aqueous conversion of [Ti(C6H4O2)(H2O)4]⁺ (octahedral, doublet, ligand bound by 2 phenolic O) to [Ti(C6H5O2)(OH)(H2O)4]⁺ (octahedral, doublet, ligand bound by 1 phenolic O, protonated at phenolic O), balanced by liquid water; ligand, in any protonation state: catecholate
functional: ωB97M-V/SMD//B3LYP-D4 with no outer waters
remark: not checked against measurements
standard free energy change ΔG° at 25 °C: 11.4 kJ/mol

the aqueous conversion of [MoO(C2H6O7P2)(OH)(H2O)2] (distorted octahedral, doublet, ligand bound by 2 phosphoryl O, protonated at alcohol O and phosphoryl O ×2) to [MoO(C2H6O7P2)(OH)(H2O)] (trigonal bipyramidal, doublet, ligand bound by 2 phosphoryl O, protonated at alcohol O and phosphoryl O ×2), balanced by liquid water; ligand, in any protonation state: 1-hydroxyethane-1,1-diphosphonate
functional: r2SCAN-D4/SMD//B3LYP-D4 with no outer waters
remark: not checked against measurements
standard free energy change ΔG° at 25 °C: -4.4 kJ/mol

aqueous conversion of [Cr(C10H12N2O8)]⁻ (distorted octahedral, quartet, ligand bound by 2 amine N and 4 carboxyl O) to [Cr(C10H12N2O8)(H2O)]⁻ (octahedral, quartet, ligand bound by 2 amine N and 3 carboxyl O), balanced by liquid water; ligand, in any protonation state: ethylenediaminetetraacetate
functional: r2SCAN-D4/SMD//B3LYP-D4 with no outer waters
remark: not checked against measurements
standard free energy change ΔG° at 25 °C: 19.7 kJ/mol

aqueous conversion of [Zr(C6H5O)(OH)3(H2O)2] (distorted octahedral, singlet, ligand bound by 1 phenolic O) to [Zr(C6H5O)(OH)3(H2O)] (trigonal bipyramidal, singlet, ligand bound by 1 phenolic O), balanced by liquid water; ligand, in any protonation state: phenolate
functional: ωB97M-V/SMD//B3LYP-D4 with no outer waters
remark: not checked against measurements
standard free energy change ΔG° at 25 °C: 20.3 kJ/mol

the aqueous conversion of [Bi(C2H8N2)2(H2O)4]³⁺ (distorted dodecahedral, singlet, ligand bound by 4 amine N) to [Bi(C2H8N2)(C2H9N2)(OH)(H2O)2]³⁺ (pentagonal pyramidal, singlet, ligand bound by 3 amine N, protonated at amine N), balanced by liquid water; ligand, in any protonation state: ethylenediamine
functional: PBE0-D3(BJ)/SMD//B3LYP-D4 with no outer waters
remark: not checked against measurements
standard free energy change ΔG° at 25 °C: -9.1 kJ/mol

the aqueous conversion of [Zn(C6H12NO4)(H2O)2]⁺ (distorted octahedral, singlet, ligand bound by 2 alcohol OH, 1 amine N and 1 carboxyl O, protonated at coordinated alcohol O ×2) to [Zn(C6H12NO4)(H2O)3]⁺ (octahedral, singlet, ligand bound by 1 alcohol OH, 1 amine N and 1 carboxyl O, protonated at alcohol O and coordinated alcohol O), balanced by liquid water; ligand, in any protonation state: bicinate
functional: ωB97M-V/SMD//B3LYP-D4 with no outer waters
remark: not checked against measurements
standard free energy change ΔG° at 25 °C: 22.5 kJ/mol

aqueous conversion of [Y(C6H5O2)(H2O)6]²⁺ (dodecahedral, singlet, ligand bound by 1 phenolic O and 1 phenolic OH, protonated at coordinated phenolic O) to [Y(C6H5O2)(H2O)7]²⁺ (square antiprismatic, singlet, ligand bound by 1 phenolic O, protonated at phenolic O), balanced by liquid water; ligand, in any protonation state: catecholate
functional: LC-ωPBE-D3(BJ)/SMD//B3LYP-D4 with no outer waters
remark: not checked against measurements
standard free energy change ΔG° at 25 °C: 16.4 kJ/mol

aqueous conversion of [LaBr(H2O)7]²⁺ (square antiprismatic, singlet) to [LaBr(H2O)6]²⁺ (capped octahedral, singlet), stoichiometry completed with H₂O(l)
functional: ωB97M-V/SMD//B3LYP-D4 with no outer waters
remark: not checked against measurements
standard free energy change ΔG° at 25 °C: 5.0 kJ/mol